First-principles data

A Zn dopant on an Ag site (11-fold site) in hexagonal Ag7Au2 (P-62m) (1 out of 21) was studied in DFT-PBEsol, where its electronic DOS in a window of about ±0.4 eV centered on the Fermi energy equals 0.263 states/eV per atom.

rhombohedral Ga7Cu2Y3 (R-3m) was studied in optB88-vdW, where its electronic DOS in a window of about ±0.4 eV centered on the Fermi energy equals 0.347 states/eV per atom.

Within r2SCAN+SOC, Ta substituting for Ti in TiCoSi (P-62m) (1 in 9) is found to have an electronic DOS in a window of about ±0.4 eV centered on the Fermi energy of 0.638 states/eV per atom.

Within DFT-r2SCAN, a neutral Ti vacancy defect (11-fold site) in hexagonal ZnTi6Te2 (P-62m) (27-atom simulation cell) is found to have an electronic DOS in a window of about ±0.4 eV centered on the Fermi energy of 0.744 states/eV per atom.

Within DFT-r2SCAN, triclinic Nb5C2 (P-1) is found to have an electronic DOS in a window of about ±0.4 eV centered on the Fermi energy of 0.585 states/eV per atom.

Within DFT-PBEsol, Hg substituting for Cd in Cd2Zn3O5 (R-3m) (1 in 8) is found to have an electronic DOS in a window of about ±0.4 eV centered on the Fermi energy of 0.180 states/eV per atom.

An As dopant on a Sb site (9-fold site) in hexagonal Pd6BaSb4 (P-6m2) (1 out of 12) was studied in DFT-HSE06, where its electronic DOS in a window of about ±0.4 eV centered on the Fermi energy equals 0.366 states/eV per atom.

Within DFT-PBEsol, an Au dopant on a Ta site (6-fold site) in AlTa4C3 MAX phase (doped with 12.5% gold) is found to have an electronic DOS in a window of about ±0.4 eV centered on the Fermi energy of 0.318 states/eV per atom.

A Mg dopant on an In site in tetragonal InNi2U2 (P4/mbm) (1 out of 6) was studied in DFT-PBEsol, where its electronic DOS in a window of about ±0.4 eV centered on the Fermi energy equals 2.424 states/eV per atom, its total spin magnetic moment of the cell equals 12.12 μB and its maximum site-projected spin moment equals 1.011 μB.

Within DFT-HSE06, an Al dopant on a Si site in tetragonal cadmium silicon arsenide (P-4m2) (1 out of 8) is found to have an electronic DOS in a window of about ±0.4 eV centered on the Fermi energy of 0.234 states/eV per atom.

A neutral Co vacancy (site 2 of 2) in TiCo2Pt (P42/mmc) (32-atom cell) was studied in DFT-PBEsol, where its electronic DOS in a window of about ±0.4 eV centered on the Fermi energy equals 0.963 states/eV per atom, its spin polarization ratio near the Fermi energy equals -42.22 %, its total spin magnetic moment of the cell equals 11.63 μB and its maximum site-projected spin moment equals 1.213 μB.

Within v2-sregTM, a neutral N vacancy defect in hexagonal WTaCN (P-6m2) (32-atom simulation cell) is found to have an electronic DOS in a window of about ±0.4 eV centered on the Fermi energy of 0.331 states/eV per atom.